Mg3SeTe2(010) (#9), t_film = 13.3 Å
functional: WC
theoretical bandgap: 2.49 eV

BiSb3Se4Te2 (Cm)
functional: HSE06+D3
volume per atom: 29.6 Å3/atom

Ag, (311) film, about 10 Å thick, with Pd for the outermost Ag
functional: HSE06 hybrid DFT
theoretical bandgap: 0.00 eV

CaYSe2 (#123), point defect Zr_Ca, site fraction 1/8
functional: GGA-PBEsol
DOS within ~0.4 eV of E_F: 0.346 states/eV per atom

CsKO8Br2 (#166)
functional: r2SCAN meta-GGA
bulk elastic modulus: 16 GPa

CaPt2 (P63/mmc)
functional: r2SCAN meta-GGA
DOS within ~0.4 eV of E_F: 0.505 states/eV per atom

CdIn2S2Se2 (#5), neutral point defect V_In (site 1 of 2), supercell size: 35 atoms, reference: pure elements
functional: GGA-PBEsol
ΔE_f: 4.56 eV

ordered Cd0.75Zn0.25Se (#6), neutral point defect V_Se (site 1 of 4), supercell size: 32 atoms, reference: pure elements
functional: r²SCAN+D4
remark: doubtful: it includes the strain energy of another functional's geometry
ΔE_f: 3.00 eV

ordered Cs0.2Rb0.8I(11-20) (#166), t_film = 10.4 Å
functional: HSE06 hybrid DFT
surface energy per unit area: 0.15 J/m²

TlNiGaF6 (#149), neutral point defect Ni_i, 27-atom simulation cell
functional: r2SCAN meta-GGA
total spin moment m_s of the cell: 6 μ_B
max. atomic spin moment m_s: 1.739 μ_B

MgRh2, (10-10) slab, about 13 Å thick, with indium in place of the outermost magnesium
functional: HSE06 hybrid DFT
work function: 4.46 eV

Mn3Rh2Pt (P-3m1)
functional: HSE06 hybrid DFT
theoretical bandgap: 0.00 eV